Simulation summary

orthorhombic Er2NiGe (Amm2)
functional: r2SCAN meta-GGA
remark: 4f moments left out
magnetic moment per atom: 0.00 μB/atom

monoclinic NdMoBO6 (P21/c)
functional: r²SCAN+D4
remark: 4f moments left out
magnetic moment per atom: 0.00 μB/atom

half-Heusler YPtBi
functional: r2SCAN meta-GGA
magnetic moment per atom: 0.00 μB/atom

monoclinic Zr5Ti7O24 (Pc)
functional: r²SCANh
magnetic moment per atom: 0.00 μB/atom